r2SCAN predicts that Ga2Al4S9 (space group Cmc21) has a ρ_calc of 2.10 g/cm³, a decomposition energy (negative if stable) of 20 meV atom⁻¹ and a cohesive energy per atom of 4.19 eV/atom.
r2SCAN predicts that hexagonal Mg5LiB12 (space group P6/mmm) has a ρ_calc of 2.52 g/cm³, a cohesive energy per atom of 4.85 eV/atom and a DOS at E_F of 0.223 per eV per atom.
r2SCAN gives cubic Hf4BN3 (space group Pm-3m) a ρ_calc of 13.15 g/cm³, a decomposition energy (negative if stable) of 0 meV atom⁻¹, a cohesive energy per atom of 7.42 eV/atom and a DOS at E_F of 0.26 per eV per atom.
r2SCAN+U predicts that monoclinic CoFe3P4O16 (space group Pm) has a ρ_calc of 3.68 g/cm³ and a decomposition energy (negative if stable) of 20 meV atom⁻¹.
r2SCAN predicts that trigonal Dy2O2S (space group P-3m1) has a ρ_calc of 7.91 g/cm³ and a decomposition energy (negative if stable) of -115 meV atom⁻¹. As measured, it has a density of 7.88 g/cm³ (X-ray).
r2SCAN+rVV10 predicts that TlBiTe2 (space group R-3m) has a ρ_calc of 8.00 g/cm³, a decomposition energy (negative if stable) of -34 meV atom⁻¹ and a cohesive energy per atom of 2.82 eV/atom. When TlBiTe2 (R-3m) is measured, the density is 8.06 g/cm³ (rhombohedral, experimental density).
r2SCAN predicts that tetragonal AlGa3Cu4Se8 (space group P-4) has a ρ_calc of 5.35 g/cm³, a decomposition energy (negative if stable) of 1 meV atom⁻¹ and a cohesive energy per atom of 3.61 eV/atom.
r2SCAN gives tetragonal MoAg4O4 (space group I-4) a ρ_calc of 6.81 g/cm³, a decomposition energy (negative if stable) of 36 meV atom⁻¹ and a cohesive energy per atom of 4.15 eV/atom.